DFT results

DFT-r2SCAN run on CdZnGe2O6 (space group #15), (001) surface plane, 5.3 Å thin film finished: surface energy per unit area = 1.45 J/m2
DFT-HSE06 run on MgSc4C2S (space group #187), neutral missing S atom, 32-atom supercell finished: DOS within ~0.4 eV of EF = 0.420 states/eV per atom
DFT-HSE06 run on GaAl3As2Sb2 (space group #8) finished: conduction-band effective mass = 0.13 mₑ
MS1 run on Y2Au3Ga4Al (space group #21), Hf substituting for Y, site fraction 1/6 (remark: doubtful: it includes the strain energy of another functional's geometry) finished: substitution energy = 1.99 eV